Computed values

At the r²SCAN level, AlGaP2 in R3m, No. 160 (at a temperature of 600 K) shows a phonon frequency below which 50% of the heat is carried of 70 cm^-1 and a phonon frequency below which 90% of the heat is carried of 166 cm^-1.

At the r²SCAN level, AlMnS4Y in Imma, No. 74 (at a temperature of 600 K) shows a phonon frequency below which 50% of the heat is carried of 44 cm^-1 and a phonon frequency below which 90% of the heat is carried of 141 cm^-1.

According to r²SCAN, Ba4C4F2MgN8 in P21/c, No. 14 (at a temperature of 300 K) has a phonon frequency below which 50% of the heat is carried of 39 cm^-1 and a phonon frequency below which 90% of the heat is carried of 115 cm^-1.

According to r2SCAN+rVV10, CuInSe4Sn in I-4, No. 82 (at a temperature of 300 K) has a phonon frequency below which 50% of the heat is carried of 32 cm^-1 and a phonon frequency below which 90% of the heat is carried of 56 cm^-1.

At the r2SCAN+rVV10 level, KZnSb in P63/mmc (at 300 K) shows a phonon frequency below which 50% of the heat is carried of 51 cm^-1 and a phonon frequency below which 90% of the heat is carried of 107 cm^-1.

According to r²SCAN, NaS2Tm in R-3m, No. 166 (at a temperature of 600 K) has a phonon frequency below which 50% of the heat is carried of 67 cm^-1 and a phonon frequency below which 90% of the heat is carried of 128 cm^-1.

According to r²SCAN, Gd2S3-type Y2O3 in Pnma (at 300 K) has a phonon frequency below which 50% of the heat is carried of 95 cm^-1 and a phonon frequency below which 90% of the heat is carried of 263 cm^-1.

According to r2SCAN+rVV10, Ba3Se7Th in Imm2, No. 44 (at a temperature of 600 K) has a phonon frequency below which 50% of the heat is carried of 31 cm^-1 and a phonon frequency below which 90% of the heat is carried of 80 cm^-1.

According to r²SCAN, strontium disulfide in I4/mcm, No. 140 (at a temperature of 600 K) has a phonon frequency below which 50% of the heat is carried of 69 cm^-1 and a phonon frequency below which 90% of the heat is carried of 140 cm^-1.

At the r²SCAN level, As2BaO6 in P63/mcm, No. 193 (at a temperature of 600 K) shows a phonon frequency below which 50% of the heat is carried of 90 cm^-1 and a phonon frequency below which 90% of the heat is carried of 346 cm^-1.

At the r2SCAN+U level, FMnO in Imma, No. 74 (at a temperature of 300 K) shows a phonon frequency below which 50% of the heat is carried of 89 cm^-1 and a phonon frequency below which 90% of the heat is carried of 300 cm^-1.

According to r²SCAN, Zr3WN6 in Cmc21 (at 600 K) has a phonon frequency below which 50% of the heat is carried of 68 cm^-1 and a phonon frequency below which 90% of the heat is carried of 227 cm^-1.